Computed values

| Formula | Symmetry | System | Functional | Result | measured |
|---|---|---|---|---|---|
| ZnBe4S5 | P21 | - | r2SCAN | crystallographic density Dx 2.82 g cm⁻³; signed distance to the hull of all other phases (positive above) 14 meV atom⁻¹; E_coh per atom 4.29 eV per atom | - |
| N₂NaRe | #187 | - | r2SCAN | crystallographic density Dx 9.41 g cm⁻³; signed distance to the hull of all other phases (positive above) 13 meV atom⁻¹; E_coh per atom 4.99 eV per atom | - |
| Ca₃Pb₄S₇ | #146 | - | r2SCAN+rVV10 | crystallographic density Dx 5.59 g cm⁻³; signed distance to the hull of all other phases (positive above) 16 meV atom⁻¹; E_coh per atom 4.32 eV per atom | - |
| WCo6Al | Fm-3m | - | r2SCAN | crystallographic density Dx 10.28 g cm⁻³; signed distance to the hull of all other phases (positive above) 189 meV atom⁻¹; E_coh per atom 4.94 eV per atom; density of states at the Fermi level 0.52 per eV per atom | - |
| Hf2Co17 | R-3m | - | r2SCAN | crystallographic density Dx 9.96 g cm⁻³; E_coh per atom 4.95 eV per atom; density of states at the Fermi level 0.68 per eV per atom | - |
| Li7Hf14N18 | P-3 | - | r2SCAN | crystallographic density Dx 9.71 g cm⁻³; signed distance to the hull of all other phases (positive above) 111 meV atom⁻¹; E_coh per atom 6.37 eV per atom; density of states at the Fermi level 0.16 per eV per atom | - |
| AsCu₃ | #194 | - | r2SCAN | crystallographic density Dx 8.60 g cm⁻³; signed distance to the hull of all other phases (positive above) 59 meV atom⁻¹; E_coh per atom 3.58 eV per atom; density of states at the Fermi level 0.24 per eV per atom | AsCu3 (domeykite, I-43d): density = 7.86 g/cm³ (calculated from X-ray cell) |
| Ga₂GeNi₃O₈ | #198 | - | r2SCAN+U | crystallographic density Dx 6.09 g cm⁻³; signed distance to the hull of all other phases (positive above) 20 meV atom⁻¹ | - |
| Mn3Al2Si3O12 | Ia-3d | - | r2SCAN+U | crystallographic density Dx 4.19 g cm⁻³; signed distance to the hull of all other phases (positive above) -19 meV atom⁻¹ | density = 4.18 g/cm³ (garnet, given as specific gravity) |
| GeMo₃₁NO₄₇ | #1 | - | r2SCAN+U | crystallographic density Dx 6.62 g cm⁻³; signed distance to the hull of all other phases (positive above) 21 meV atom⁻¹ | - |
| Al₂OSc₆ | #225 | - | r2SCAN | crystallographic density Dx 3.28 g cm⁻³; signed distance to the hull of all other phases (positive above) 40 meV atom⁻¹; E_coh per atom 4.76 eV per atom; density of states at the Fermi level 0.82 per eV per atom | - |
| GdNbO₆Ti | #30 | - | r2SCAN | crystallographic density Dx 6.07 g cm⁻³; signed distance to the hull of all other phases (positive above) 8 meV atom⁻¹; E_coh per atom 6.95 eV per atom | - |
| B₆K₂Ni₉ | #167 | - | r2SCAN | crystallographic density Dx 5.64 g cm⁻³; signed distance to the hull of all other phases (positive above) 109 meV atom⁻¹; E_coh per atom 4.89 eV per atom; density of states at the Fermi level 0.44 per eV per atom | - |
| Cs4RbBiNbO3 | P21/c | - | r2SCAN+rVV10 | crystallographic density Dx 4.36 g cm⁻³; signed distance to the hull of all other phases (positive above) 75 meV atom⁻¹; E_coh per atom 3.76 eV per atom | - |
| CoHfPt₆ | #225 | - | r2SCAN | crystallographic density Dx 19.01 g cm⁻³; signed distance to the hull of all other phases (positive above) 41 meV atom⁻¹; E_coh per atom 6.25 eV per atom; density of states at the Fermi level 0.74 per eV per atom | - |
| Li₂₇O₁₃ | #225 | no spin | r2SCAN | crystallographic density Dx 2.01 g cm⁻³; E_coh per atom 3.90 eV per atom | - |
| InLi₁₃Nb₁₄O₂₈ | #146 | - | r2SCAN | crystallographic density Dx 5.76 g cm⁻³; signed distance to the hull of all other phases (positive above) 95 meV atom⁻¹; E_coh per atom 5.91 eV per atom | - |
| ScTiC | F-43m | - | PBEsol | crystallographic density Dx 3.90 g cm⁻³; signed distance to the hull of all other phases (positive above) 85 meV atom⁻¹; density of states at the Fermi level 0.77 per eV per atom | - |
| AsO₅Ta | #15 | - | r2SCAN | crystallographic density Dx 5.86 g cm⁻³; signed distance to the hull of all other phases (positive above) 13 meV atom⁻¹; E_coh per atom 5.75 eV per atom | - |
| AsBi₂S₂ | #12 | - | rev-vdW-DF2 | crystallographic density Dx 7.16 g cm⁻³; signed distance to the hull of all other phases (positive above) 22 meV atom⁻¹ | - |
| Al₁₉Cu₆Se₃₂ | #81 | - | r2SCAN | crystallographic density Dx 4.24 g cm⁻³; signed distance to the hull of all other phases (positive above) 0 meV atom⁻¹; E_coh per atom 3.92 eV per atom; density of states at the Fermi level 0.25 per eV per atom | - |
| IrO₁₆Ru₇ | #71 | - | r2SCAN | crystallographic density Dx 7.62 g cm⁻³; signed distance to the hull of all other phases (positive above) 0 meV atom⁻¹; E_coh per atom 5.19 eV per atom; density of states at the Fermi level 0.35 per eV per atom | - |
| ReSi₂ | #139 | - | r2SCAN | crystallographic density Dx 10.28 g cm⁻³; signed distance to the hull of all other phases (positive above) 234 meV atom⁻¹; E_coh per atom 5.78 eV per atom; density of states at the Fermi level 0.40 per eV per atom | density = 10.66 g/cm³ (tetragonal) |
| BaIr₂Si₂ | #139 | - | r2SCAN | crystallographic density Dx 9.36 g cm⁻³; E_coh per atom 6.03 eV per atom; density of states at the Fermi level 0.204 per eV per atom | - |
| As₇Fe₆GeMn₂ | #6 | - | r2SCAN | crystallographic density Dx 7.40 g cm⁻³; signed distance to the hull of all other phases (positive above) 66 meV atom⁻¹; density of states at the Fermi level 0.44 per eV per atom | - |
| BeGeLa | #194 | - | r2SCAN | crystallographic density Dx 5.82 g cm⁻³; signed distance to the hull of all other phases (positive above) -18 meV atom⁻¹; E_coh per atom 4.56 eV per atom; density of states at the Fermi level 0.48 per eV per atom | - |
| Ag₃As₆CaLa₂Mg₃ | #157 | - | r2SCAN | crystallographic density Dx 5.50 g cm⁻³; signed distance to the hull of all other phases (positive above) 26 meV atom⁻¹; E_coh per atom 3.67 eV per atom; density of states at the Fermi level 0.26 per eV per atom | - |
| BaNiC2 | P4/nmm | - | r2SCAN | crystallographic density Dx 4.35 g cm⁻³; signed distance to the hull of all other phases (positive above) 29 meV atom⁻¹; E_coh per atom 5.61 eV per atom | - |
| B₅GeSi | #8 | - | r2SCAN | crystallographic density Dx 3.41 g cm⁻³; signed distance to the hull of all other phases (positive above) 34 meV atom⁻¹; E_coh per atom 5.62 eV per atom | - |
| B₆O₁₈Sr₇Zr | #148 | - | r2SCAN | crystallographic density Dx 4.11 g cm⁻³; signed distance to the hull of all other phases (positive above) -1 meV atom⁻¹; E_coh per atom 6.45 eV per atom | - |
| RbTaO3 | Pm-3m | - | r2SCAN | crystallographic density Dx 7.96 g cm⁻³; signed distance to the hull of all other phases (positive above) 24 meV atom⁻¹; E_coh per atom 6.28 eV per atom | - |
| Co2Ta5O14 | P42/mnm | - | r2SCAN | crystallographic density Dx 8.59 g cm⁻³; signed distance to the hull of all other phases (positive above) 41 meV atom⁻¹; E_coh per atom 6.96 eV per atom; density of states at the Fermi level 0.34 per eV per atom | - |